K2GaNpCl6 (R3) by r²SCAN+U => magnetization M 0.40 μ_B/atom
monoclinic PtV3O9 (C2/c) by r2SCAN => magnetization M 0.07 μ_B/atom
cubic MnCoIrSi (F-43m) by r2SCAN => magnetization M 1.25 μ_B/atom
cubic Ta2FeRu (Fm-3m) by r2SCAN => magnetization M 0.42 μ_B/atom
monoclinic InIr2O6 (P21/m) by r2SCAN => magnetization M 0.00 μ_B/atom
monoclinic CuCdCl4 (C2/c) by r²SCAN+rVV10 => magnetization M 0.00 μ_B/atom
Ti4InSb (C2/m) by r2SCAN => magnetization M 0.00 μ_B/atom
monoclinic Na2Mn2Fe(PO4)3 (C2) by r²SCAN+U => magnetization M 0.25 μ_B/atom
CsZn2PuBr8 (R-3) by r²SCAN+U => magnetization M 0.42 μ_B/atom
orthorhombic Sr6Fe(CN2)2N3 (P21212) by r2SCAN => magnetization M 0.00 μ_B/atom
CeTcAsN (P4/nmm) by r2SCAN => magnetization M 0.20 μ_B/atom
orthorhombic CaNbNi10 (Pmmm) by r2SCAN => magnetization M 0.31 μ_B/atom
monoclinic Li3Ag2Cl6 (C2/m) by r2SCAN => magnetization M 0.09 μ_B/atom
monoclinic NpTaO4 (P2/c) by r2SCAN => magnetization M 0.00 μ_B/atom
NiIrAsO6 (P-31c) by r²SCAN+U => magnetization M 0.00 μ_B/atom
Na2LiCeF8 (P2/m) by r2SCAN => magnetization M 0.00 μ_B/atom
monoclinic CrMn2As3 (P2/m) by r2SCAN => magnetization M 1.76 μ_B/atom
tetragonal V4WFe (P4/mmm) by r2SCAN => magnetization M 0.00 μ_B/atom
hexagonal LaYCo8B2 (P6/mmm) by r2SCAN => magnetization M 0.71 μ_B/atom
monoclinic MgV2Cl6 (C2/m) by r²SCAN+U+rVV10 => magnetization M 0.00 μ_B/atom
monoclinic CaMo3O(PO4)3 (P21/m) by r²SCAN+U => magnetization M 0.15 μ_B/atom
monoclinic BaAg2F6 (C2/c) by r2SCAN => magnetization M 0.00 μ_B/atom
orthorhombic Cu2NiGeO4 (Fmm2) by r²SCAN+U => magnetization M 0.25 μ_B/atom
tetragonal MgCrSn4 (I4/mcm) by r2SCAN => magnetization M 0.00 μ_B/atom